First-principles data

Sb2O(SO4)2 [#92]
functional: DFT-r2SCAN
hole Fröhlich parameter αh: 7.46
⟨ħω_LO⟩: 42 meV

potassium copper phosphate [#64]
functional: DFT-r2SCAN
net magnetization: 0.00 Bohr magnetons per atom